DFT results

the reaction HBr* → Br* + H* on Mo(110) precovered with 8.0 N per nm², 1.12 nm² cell; harmonic transition-state theory on r2SCAN+rVV10//rev-vdW-DF2 (remark: the same calculation in rev-vdW-DF2 missed its lab check on clean surfaces' barriers; the layer rearranges into a higher form than its reference, and a lower one may exist; the barrier may be far too high, as the top wasn't joined to the reactant; no saddle, as the path falls straight to the products); log10(kf/s⁻¹) at 200 °C 8.6; log10(kf/s⁻¹) at 300 °C 9.5; log10(kf/s⁻¹) at 400 °C 10.1; lg(k_rev/s⁻¹) at 300 °C, site-normalised, unit coverages -1.8
reaction CCHCHO* + O* → CCHCO* + OH* on the Ru(0001) surface; harmonic transition-state theory on r2SCAN+rVV10//rev-vdW-DF2 (remark: the same calculation in rev-vdW-DF2 missed its lab check on barriers); log10 of the forward reaction rate per site in s⁻¹ at unit coverages and 200 °C -3.8; log10 of the forward reaction rate per site in s⁻¹ at unit coverages and 300 °C -0.9; log10 of the forward reaction rate per site in s⁻¹ at unit coverages and 400 °C 1.1; lg(k_rev/s⁻¹) at 300 °C, site-normalised, unit coverages 3.4